Calculated properties

compound; symmetry; system; functional; remark; formation energy [eV]
AsSeCl; -; neutral Se-on-Cl antisite in a sheet, 36-atom cell, from the pure elements; LDA; doubtful: it includes the strain energy of another functional's geometry; 1.48
YPt2Cu; P4/mmm; neutral H interstitial, 32-atom cell, from the pure elements; r2SCAN+D3(BJ); doubtful; 0.58
Pd₃TlH; Pm3̄m, cubic; neutral vacancy on the palladium sublattice, 40-atom cell, from the pure elements; SCAN; doubtful: it includes the strain energy of another functional's geometry; 0.78
HfZr₅NbN₇; R3m, rhombohedral; neutral vacancy on the zirconium sublattice (site 2 of 5), 42-atom cell, from the pure elements; TM; doubtful: it includes the strain energy of another functional's geometry; 3.16
CaCu₂Zn₉; P6/mmm, hexagonal; neutral vacancy on the copper sublattice, 36-atom cell, from the pure elements; PET-OMAD-S (machine-learned potential); -; 0.83
Gd3CuSnS7; P63; neutral S vacancy (site 3 of 3), 24-atom cell, from the pure elements; MACE-MPA-0+D3(BJ) (machine-learned potential); -; 3.85
Ge₂Si; Pmm2, orthorhombic; neutral vacancy on the silicon sublattice (site 3 of 4), 48-atom cell, Si-rich; r2SCAN; -; 3.33
HfTiGe2O8; P2; neutral H interstitial, 24-atom cell, from the pure elements; r2SCAN+D3(BJ); -; 1.14
SrMgZnGe₂; I4̄m2, tetragonal; neutral germanium antisite on the zinc site, 25-atom cell, from the pure elements; HSE06; doubtful: it includes the strain energy of another functional's geometry; 1.09
La₂Y₂O; P4/mmm, tetragonal; neutral yttrium interstitial, 30-atom cell, from the pure elements; HSE06; doubtful: it includes the strain energy of another functional's geometry; 4.16
ZrTaIr6; P4/mmm; neutral Zr-on-Ir antisite (site 1 of 2), 32-atom cell, from the pure elements; r2SCAN; -; 1.05
Pt₅Cu; Cmmm, orthorhombic; neutral vacancy on the platinum sublattice (site 1 of 3), 36-atom cell, Pt-rich; vdW-DF-C09; doubtful: it includes the strain energy of another functional's geometry; 2.01
HgZn₃S₄; Pm, monoclinic; neutral vacancy on the sulfur sublattice (site 4 of 4), 32-atom cell, from the pure elements; MACE-MPA-0 (machine-learned potential); -; 1.44
CoPdO₃; R3̄, rhombohedral; neutral cobalt antisite on the palladium site, 40-atom cell, from the pure elements; HSE06; doubtful: it includes the strain energy of another functional's geometry; -6.69
Sr2CaPd3Sb4; P-4m2; neutral Sr vacancy, 30-atom cell, from the pure elements; PBEsol; -; 3.40
GaAl3As4; R3m; neutral Al vacancy (site 3 of 6), 48-atom cell, from the pure elements; LDA; doubtful: it includes the strain energy of another functional's geometry; 4.22
InAl₆Sb₇; R3m, rhombohedral; neutral vacancy on the antimony sublattice (site 6 of 7), 42-atom cell, from the pure elements; LDA; doubtful: it includes the strain energy of another functional's geometry; 3.52
ZnIn2SSe3; P1; neutral Se-on-S antisite, 35-atom cell, from the pure elements; HSE06; -; 0.06
Y₆As₂PTe₃; P1̄, triclinic; neutral phosphorus interstitial, 36-atom cell, from the pure elements; r2SCAN+D3(BJ); -; 1.67
TiMo₄S₈Se₂; -; neutral vacancy on the sulfur sublattice (site 2 of 8) in a sheet, 30-atom cell, from the pure elements; PBEsol; -; 2.76
In₅Ga₃Te₄Se₄; Cm, monoclinic; neutral gallium antisite on the indium site (site 1 of 5), 48-atom cell, from the pure elements; rVV10; -; 0.10
ZrTiAs2Te2; Imm2; neutral Ti vacancy, 30-atom cell, from the pure elements; r2SCAN+SOC; doubtful: it includes the strain energy of another functional's geometry; 4.38
YNi2Al3; P6/mmm; neutral Al vacancy (site 1 of 2), 36-atom cell, from the pure elements; PBEsol; -; 2.93
Ir₂Pt₆GeSi₇; Pm, monoclinic; neutral vacancy on the platinum sublattice (site 3 of 6), 32-atom cell, from the pure elements; HSE06; doubtful: it includes the strain energy of another functional's geometry; 2.07